Relaxed structures from a DFT study of interstitial C at the Frank partial of interstitial type in C (Fd-3m)

They can include metastable forms and reference structures, such as a clean host or a free molecule. Learned potentials proposed many of the starting structures, and made any amorphous part.

The defect in the dipole's cell (C625), relaxed in r2SCAN:
625
Lattice="13.1884 -13.3421 0.0001 13.2961 13.3421 0.0001 0 0 10.0687" pbc="T T T"
C 16.676 -8.156 0.006
C 16.703 -6.63 0.034
C 12.286 -6.463 0.004
C 13.759 -5.966 0.023
C 9.317 -4.497 0.022
C 10.792 -3.913 0.045
C 15.324 3.922 0.047
C 16.805 4.512 0.006
C 12.347 5.966 0.024
C 13.824 6.469 0.006
C 9.405 6.629 0.034
C 9.431 8.157 0.009
C 18.185 -6.258 0.059
C 18.208 -4.698 0.081
C 13.765 -4.43 0.054
C 19.683 -4.328 0.084
C 15.254 -3.97 0.075
C 19.734 -2.753 0.111
C 15.268 -2.419 0.112
C 10.782 -2.345 0.081
C 7.78 -1.94 0.081
C 12.287 -1.82 0.094
C 12.3 -0.253 0.122
C 13.804 0.25 0.128
C 13.822 1.819 0.097
C 9.319 1.923 0.131
C 15.339 2.35 0.1
C 10.82 2.39 0.103
C 6.37 2.742 0.093
C 10.842 3.955 0.071
C 6.424 4.321 0.075
C 12.338 4.425 0.053
C 7.899 4.689 0.074
C 7.923 6.253 0.058
C 16.752 -1.973 0.151
C 16.737 -0.41 0.241
C 9.326 0.307 0.195
C 7.85 -0.163 0.295
C 18.2 -0.035 0.427
C 18.194 1.409 0.551
C 5.329 -0.9 1.004
C 20.739 0.921 0.994
C 23.564 -1.247 1.142
C 3.875 -0.721 1.069
C 22.226 -0.7 1.093
C 3.865 0.714 1.092
C 22.209 0.739 1.068
C 2.531 1.259 1.141
C 24.907 1.279 1.146
C 20.557 2.43 1.141
C 14.487 12.074 1.148
C 12.993 -12.576 1.153
C 15.85 -10.585 1.203
C 11.589 -10.527 1.182
C 13.01 -10.008 1.199
C 8.646 -8.682 1.202
C 13.017 -8.494 1.229
C 10.098 -8.062 1.221
C 14.476 -8.015 1.247
C 10.077 -6.531 1.248
C 7.142 -6.295 1.228
C 7.117 -4.742 1.236
C 4.119 -3.133 1.184
C 21.947 -3.11 1.23
C 23.441 -2.749 1.207
C 5.548 -2.387 1.177
C 4.157 3.113 1.224
C 21.994 3.159 1.173
C 19.014 4.759 1.216
C 18.976 6.32 1.225
C 16.038 6.546 1.247
C 11.63 8.019 1.249
C 16.016 8.079 1.224
C 13.091 8.501 1.231
C 17.472 8.712 1.21
C 13.095 10.017 1.202
C 14.517 10.539 1.186
C 13.104 12.586 1.154
C 17.396 -8.729 1.262
C 18.913 -6.856 1.318
C 14.492 -6.496 1.277
C 15.975 -6.066 1.299
C 11.544 -5.964 1.268
C 20.411 -4.941 1.319
C 15.993 -4.522 1.33
C 11.536 -4.419 1.299
C 8.568 -4.03 1.284
C 13.024 -3.903 1.318
C 8.534 -2.415 1.329
C 10.033 -1.831 1.35
C 13.079 3.9 1.317
C 17.552 4 1.257
C 8.62 4.093 1.341
C 14.573 4.422 1.299
C 10.108 4.511 1.323
C 5.698 4.933 1.313
C 14.567 5.971 1.269
C 10.13 6.061 1.297
C 11.614 6.496 1.277
C 7.197 6.849 1.318
C 8.711 8.729 1.266
C 17.482 -4.111 1.354
C 17.511 -2.536 1.401
C 13.028 -2.35 1.35
C 14.527 -1.864 1.373
C 14.528 -0.294 1.406
C 10.059 -0.234 1.416
C 11.555 0.273 1.389
C 11.561 1.847 1.364
C 16.007 1.795 1.413
C 7.086 2.095 1.423
C 13.069 2.344 1.351
C 8.583 2.5 1.379
C 19.018 -2.141 1.467
C 16.006 0.187 1.45
C 17.464 2.272 1.473
C 18.976 -0.552 1.728
C 7.12 0.435 1.665
C 5.731 -0.066 2.154
C 20.354 0.062 2.154
C 21.461 -1.041 2.343
C 4.635 1.048 2.34
C 13.67 -12.064 2.415
C 10.868 -10.031 2.444
C 3.353 -2.727 2.429
C 3.248 -1.241 2.358
C 1.857 -0.752 2.393
C 24.244 -0.746 2.402
C 1.852 0.756 2.401
C 24.237 0.764 2.391
C 22.844 1.256 2.355
C 22.752 2.745 2.421
C 15.239 10.044 2.449
C 12.428 12.074 2.416
C 13.714 -10.527 2.452
C 15.157 -10.048 2.467
C 10.842 -8.526 2.474
C 15.194 -8.549 2.5
C 16.676 -8.157 2.524
C 12.289 -7.987 2.492
C 7.872 -6.733 2.488
C 12.285 -6.463 2.522
C 9.332 -6.067 2.511
C 13.76 -5.965 2.541
C 9.313 -4.503 2.54
C 6.38 -4.314 2.483
C 6.321 -2.758 2.473
C 21.24 -2.519 2.485
C 4.864 2.518 2.477
C 19.776 2.785 2.452
C 19.732 4.338 2.472
C 16.803 4.494 2.525
C 21.194 5.073 2.47
C 12.346 5.966 2.541
C 16.783 6.074 2.503
C 13.823 6.469 2.522
C 18.242 6.753 2.484
C 13.819 7.995 2.494
C 9.431 8.157 2.526
C 18.216 8.292 2.474
C 15.269 8.54 2.477
C 10.912 8.553 2.503
C 10.947 10.054 2.47
C 12.39 10.535 2.455
C 16.703 -6.632 2.552
C 18.185 -6.261 2.578
C 18.209 -4.703 2.601
C 13.767 -4.427 2.572
C 19.687 -4.339 2.607
C 15.26 -3.963 2.595
C 10.79 -3.917 2.563
C 19.739 -2.775 2.635
C 15.276 -2.403 2.631
C 10.779 -2.347 2.599
C 7.78 -1.941 2.598
C 12.282 -1.823 2.613
C 12.293 -0.256 2.643
C 13.796 1.817 2.627
C 9.318 1.923 2.648
C 15.283 2.334 2.629
C 10.818 2.39 2.621
C 6.37 2.741 2.611
C 15.311 3.913 2.564
C 10.841 3.955 2.588
C 6.424 4.321 2.593
C 12.336 4.425 2.57
C 7.899 4.689 2.591
C 7.924 6.252 2.575
C 9.405 6.628 2.551
C 16.775 -1.946 2.67
C 16.763 -0.338 2.747
C 13.789 0.245 2.65
C 9.325 0.306 2.712
C 18.294 1.917 2.68
C 7.85 -0.163 2.812
C 18.25 0.101 2.87
C 5.329 -0.9 3.521
C 20.759 0.908 3.52
C 3.875 -0.721 3.586
C 22.231 -0.705 3.611
C 3.865 0.714 3.608
C 22.218 0.733 3.585
C 12.993 -12.576 3.669
C 15.85 -10.585 3.72
C 11.589 -10.527 3.697
C 13.011 -10.008 3.715
C 8.64 -8.691 3.72
C 13.018 -8.494 3.745
C 10.096 -8.064 3.737
C 7.137 -6.297 3.746
C 4.118 -3.133 3.7
C 21.948 -3.111 3.748
C 23.442 -2.751 3.724
C 5.548 -2.386 3.694
C 23.567 -1.25 3.66
C 2.531 1.259 3.657
C 24.907 1.279 3.662
C 20.554 2.404 3.674
C 4.158 3.113 3.741
C 21.988 3.151 3.689
C 18.995 4.768 3.743
C 18.974 6.323 3.743
C 16.015 8.079 3.737
C 13.09 8.502 3.748
C 17.471 8.712 3.725
C 13.095 10.017 3.719
C 14.516 10.539 3.702
C 14.486 12.074 3.664
C 13.104 12.586 3.671
C 17.396 -8.729 3.779
C 14.477 -8.014 3.764
C 18.913 -6.857 3.836
C 10.076 -6.533 3.765
C 14.493 -6.494 3.794
C 15.977 -6.063 3.816
C 11.545 -5.964 3.785
C 20.412 -4.944 3.839
C 7.116 -4.743 3.753
C 15.998 -4.516 3.847
C 11.537 -4.418 3.816
C 8.566 -4.032 3.801
C 13.027 -3.899 3.835
C 8.533 -2.416 3.847
C 13.075 3.901 3.835
C 17.543 4.045 3.796
C 14.569 4.423 3.816
C 10.108 4.511 3.841
C 5.699 4.933 3.831
C 14.564 5.972 3.784
C 10.13 6.061 3.814
C 11.614 6.496 3.794
C 16.036 6.546 3.76
C 7.198 6.847 3.838
C 11.63 8.019 3.766
C 8.712 8.728 3.784
C 17.487 -4.103 3.87
C 17.519 -2.514 3.915
C 13.031 -2.345 3.867
C 14.537 -1.852 3.89
C 10.032 -1.832 3.867
C 14.54 -0.278 3.919
C 10.057 -0.234 3.935
C 11.551 0.273 3.909
C 11.556 1.847 3.885
C 16.057 1.828 3.892
C 7.086 2.095 3.941
C 13.058 2.343 3.872
C 17.565 2.418 3.886
C 8.583 2.5 3.897
C 8.62 4.093 3.859
C 19.018 -2.113 3.966
C 16.035 0.225 3.958
C 18.977 -0.451 4.214
C 7.12 0.436 4.183
C 5.731 -0.066 4.671
C 20.365 0.075 4.678
C 13.67 -12.064 4.932
C 3.353 -2.726 4.945
C 3.247 -1.24 4.875
C 21.463 -1.039 4.862
C 1.857 -0.752 4.91
C 24.246 -0.747 4.92
C 1.852 0.756 4.918
C 24.241 0.763 4.909
C 4.635 1.048 4.857
C 22.85 1.254 4.873
C 22.757 2.744 4.934
C 12.429 12.074 4.934
C 13.716 -10.526 4.968
C 10.872 -10.031 4.958
C 15.158 -10.047 4.983
C 10.844 -8.526 4.989
C 15.195 -8.548 5.017
C 16.677 -8.156 5.04
C 12.291 -7.986 5.008
C 7.873 -6.732 5.003
C 12.287 -6.461 5.038
C 9.333 -6.066 5.027
C 6.38 -4.312 4.999
C 6.32 -2.756 4.989
C 21.24 -2.514 5.002
C 4.864 2.518 4.994
C 19.792 2.785 4.972
C 19.735 4.344 4.986
C 16.796 4.529 5.044
C 21.195 5.074 4.984
C 16.777 6.093 5.021
C 13.822 6.471 5.038
C 18.241 6.763 5
C 13.819 7.997 5.011
C 9.431 8.157 5.044
C 18.216 8.297 4.99
C 15.267 8.543 4.991
C 10.913 8.553 5.02
C 15.238 10.045 4.964
C 10.948 10.054 4.988
C 12.391 10.535 4.973
C 16.704 -6.629 5.069
C 18.186 -6.258 5.094
C 13.763 -5.962 5.058
C 18.21 -4.696 5.116
C 9.313 -4.502 5.056
C 13.771 -4.422 5.089
C 19.685 -4.328 5.12
C 15.265 -3.956 5.111
C 10.791 -3.915 5.079
C 19.736 -2.75 5.145
C 15.284 -2.391 5.146
C 10.78 -2.346 5.116
C 7.78 -1.94 5.115
C 12.286 -1.819 5.129
C 13.812 1.822 5.136
C 18.326 1.967 5.119
C 10.817 2.39 5.14
C 15.319 2.351 5.13
C 6.37 2.741 5.128
C 15.316 3.927 5.08
C 10.84 3.956 5.106
C 6.424 4.321 5.11
C 12.335 4.426 5.088
C 7.899 4.689 5.109
C 12.346 5.967 5.058
C 7.924 6.252 5.093
C 9.405 6.628 5.069
C 16.785 -1.928 5.182
C 12.298 -0.252 5.159
C 9.325 0.307 5.23
C 13.8 0.253 5.164
C 9.317 1.923 5.167
C 16.775 -0.309 5.252
C 7.85 -0.163 5.33
C 18.25 0.157 5.358
C 5.329 -0.899 6.038
C 20.769 0.919 6.04
C 3.874 -0.721 6.103
C 22.232 -0.702 6.13
C 3.865 0.714 6.126
C 22.225 0.735 6.104
C 12.995 -12.576 6.187
C 15.85 -10.585 6.237
C 11.597 -10.526 6.211
C 13.015 -10.007 6.23
C 8.648 -8.686 6.232
C 4.118 -3.13 6.216
C 23.442 -2.75 6.242
C 5.548 -2.385 6.211
C 23.567 -1.249 6.178
C 2.531 1.259 6.175
C 24.911 1.279 6.179
C 20.576 2.42 6.185
C 22.004 3.156 6.2
C 17.471 8.718 6.241
C 13.095 10.017 6.236
C 14.517 10.539 6.22
C 14.487 12.074 6.182
C 13.105 12.585 6.188
C 17.396 -8.728 6.296
C 13.02 -8.492 6.261
C 10.101 -8.061 6.252
C 14.479 -8.013 6.28
C 10.079 -6.531 6.28
C 14.495 -6.492 6.311
C 7.14 -6.291 6.261
C 15.979 -6.061 6.332
C 11.547 -5.961 6.301
C 7.117 -4.739 6.269
C 11.539 -4.415 6.332
C 8.567 -4.029 6.318
C 21.947 -3.108 6.265
C 17.582 2.454 6.333
C 4.157 3.114 6.258
C 17.545 4.076 6.297
C 14.57 4.429 6.332
C 19.002 4.785 6.253
C 5.699 4.934 6.348
C 14.563 5.978 6.301
C 10.13 6.062 6.332
C 18.977 6.335 6.256
C 11.614 6.497 6.312
C 16.032 6.564 6.274
C 11.63 8.019 6.284
C 16.012 8.088 6.253
C 13.091 8.502 6.266
C 8.711 8.731 6.301
C 18.913 -6.855 6.353
C 20.41 -4.937 6.354
C 16 -4.511 6.363
C 17.488 -4.096 6.384
C 13.03 -3.896 6.352
C 17.523 -2.503 6.428
C 8.534 -2.414 6.363
C 13.035 -2.341 6.383
C 10.034 -1.83 6.384
C 14.543 -1.846 6.405
C 14.55 -0.27 6.433
C 11.557 0.275 6.425
C 11.563 1.848 6.401
C 16.079 1.844 6.394
C 13.073 2.347 6.387
C 8.583 2.5 6.415
C 13.079 3.903 6.352
C 8.62 4.093 6.377
C 10.108 4.511 6.359
C 7.197 6.85 6.354
C 19.019 -2.097 6.476
C 10.059 -0.233 6.451
C 16.047 0.239 6.469
C 7.086 2.095 6.458
C 18.979 -0.424 6.73
C 7.12 0.436 6.7
C 5.731 -0.066 7.189
C 20.366 0.092 7.199
C 13.67 -12.064 7.45
C 3.248 -1.24 7.393
C 21.461 -1.033 7.381
C 1.857 -0.752 7.428
C 24.246 -0.746 7.438
C 1.852 0.756 7.435
C 24.244 0.763 7.427
C 4.635 1.048 7.375
C 22.857 1.257 7.391
C 22.782 2.75 7.442
C 13.715 -10.526 7.486
C 10.885 -10.029 7.469
C 15.157 -10.047 7.501
C 10.85 -8.523 7.504
C 15.195 -8.548 7.534
C 12.294 -7.984 7.524
C 7.879 -6.723 7.518
C 9.336 -6.062 7.543
C 6.381 -4.308 7.515
C 6.321 -2.754 7.506
C 3.353 -2.726 7.464
C 21.238 -2.51 7.519
C 4.864 2.518 7.511
C 19.828 2.818 7.462
C 19.753 4.37 7.491
C 16.794 4.57 7.543
C 21.206 5.086 7.496
C 16.774 6.112 7.529
C 18.243 6.776 7.514
C 13.819 7.997 7.53
C 18.216 8.304 7.506
C 15.268 8.543 7.512
C 10.912 8.554 7.538
C 15.238 10.045 7.484
C 10.948 10.055 7.506
C 12.391 10.535 7.49
C 12.429 12.073 7.452
C 16.677 -8.155 7.557
C 16.704 -6.629 7.586
C 12.289 -6.459 7.555
C 18.186 -6.257 7.61
C 13.763 -5.961 7.574
C 18.209 -4.694 7.631
C 9.315 -4.499 7.572
C 13.772 -4.421 7.605
C 19.684 -4.324 7.635
C 15.266 -3.956 7.626
C 10.793 -3.913 7.596
C 10.782 -2.344 7.632
C 7.78 -1.938 7.632
C 12.289 -1.817 7.645
C 18.347 2.036 7.559
C 15.344 2.361 7.646
C 6.37 2.742 7.645
C 15.322 3.938 7.594
C 10.842 3.956 7.623
C 6.424 4.321 7.627
C 12.338 4.426 7.605
C 7.899 4.69 7.626
C 12.347 5.967 7.576
C 7.923 6.253 7.61
C 13.823 6.471 7.557
C 9.405 6.629 7.586
C 9.431 8.158 7.561
C 19.734 -2.743 7.66
C 15.285 -2.391 7.662
C 16.786 -1.928 7.697
C 12.303 -0.25 7.675
C 9.326 0.307 7.746
C 13.81 0.257 7.681
C 13.826 1.825 7.652
C 9.319 1.923 7.683
C 10.821 2.39 7.656
C 16.779 -0.307 7.767
C 7.85 -0.163 7.846
C 18.241 0.158 7.882
C 5.329 -0.9 8.555
C 3.875 -0.721 8.621
C 22.229 -0.699 8.648
C 3.865 0.714 8.643
C 22.225 0.737 8.622
C 20.773 0.938 8.557
C 12.994 -12.576 8.705
C 11.593 -10.526 8.731
C 13.013 -10.007 8.75
C 8.663 -8.674 8.744
C 4.119 -3.131 8.736
C 5.548 -2.386 8.729
C 23.565 -1.248 8.695
C 2.531 1.259 8.692
C 24.909 1.279 8.698
C 20.655 2.464 8.664
C 17.629 2.6 8.747
C 22.038 3.168 8.696
C 14.517 10.539 8.738
C 14.487 12.074 8.699
C 13.105 12.586 8.706
C 15.85 -10.585 8.754
C 17.396 -8.728 8.814
C 13.018 -8.493 8.779
C 10.106 -8.056 8.767
C 14.478 -8.014 8.798
C 10.082 -6.527 8.797
C 14.493 -6.494 8.828
C 7.145 -6.282 8.777
C 15.977 -6.063 8.849
C 11.548 -5.961 8.818
C 7.12 -4.735 8.786
C 11.539 -4.415 8.849
C 8.569 -4.027 8.835
C 21.946 -3.107 8.782
C 23.441 -2.749 8.759
C 4.157 3.114 8.775
C 17.544 4.131 8.775
C 19.018 4.819 8.759
C 14.566 5.974 8.821
C 10.13 6.062 8.849
C 18.983 6.349 8.769
C 11.615 6.496 8.829
C 16.036 6.554 8.798
C 11.63 8.019 8.801
C 16.015 8.083 8.777
C 13.091 8.502 8.783
C 8.71 8.731 8.818
C 17.472 8.715 8.761
C 13.095 10.017 8.754
C 18.913 -6.855 8.869
C 20.409 -4.937 8.87
C 15.996 -4.516 8.879
C 17.486 -4.101 8.9
C 13.029 -3.898 8.868
C 17.515 -2.514 8.945
C 8.535 -2.414 8.88
C 13.035 -2.342 8.899
C 14.542 -1.851 8.922
C 10.034 -1.829 8.901
C 11.557 0.275 8.941
C 11.565 1.848 8.916
C 16.116 1.858 8.924
C 13.076 2.345 8.902
C 8.583 2.5 8.931
C 13.081 3.902 8.869
C 8.62 4.093 8.893
C 14.575 4.426 8.85
C 10.109 4.511 8.875
C 5.698 4.934 8.864
C 7.196 6.851 8.87
C 19.016 -2.1 8.996
C 14.555 -0.271 8.952
C 10.06 -0.233 8.967
C 16.066 0.226 8.995
C 7.086 2.095 8.975
C 7.12 0.436 9.217
C 18.966 -0.45 9.264
C 5.731 -0.066 9.706
C 20.348 0.102 9.714
C 18.659 2.279 9.705
C 3.248 -1.241 9.91
C 21.455 -1.032 9.896
C 1.857 -0.752 9.945
C 24.239 0.764 9.945
C 4.635 1.048 9.892
C 22.849 1.258 9.91
C 19.929 2.926 9.917
C 13.67 -12.064 9.967
C 13.714 -10.527 10.004
C 10.873 -10.029 9.996
C 15.157 -10.047 10.019
C 10.844 -8.525 10.025
C 12.29 -7.987 10.043
C 7.888 -6.713 10.036
C 6.382 -4.312 10.034
C 6.321 -2.756 10.024
C 3.354 -2.727 9.981
C 21.236 -2.511 10.036
C 24.245 -0.745 9.954
C 1.852 0.756 9.953
C 4.864 2.518 10.028
C 22.763 2.748 9.968
C 19.8 4.419 9.998
C 21.217 5.109 10.013
C 18.245 6.762 10.037
C 13.82 7.996 10.047
C 18.217 8.296 10.028
C 15.269 8.541 10.03
C 15.239 10.044 10.002
C 10.947 10.055 10.022
C 12.39 10.535 10.007
C 12.429 12.074 9.969
C 15.194 -8.549 10.052
C 9.338 -6.057 10.061
C 16.784 6.085 10.062
C 10.912 8.554 10.055
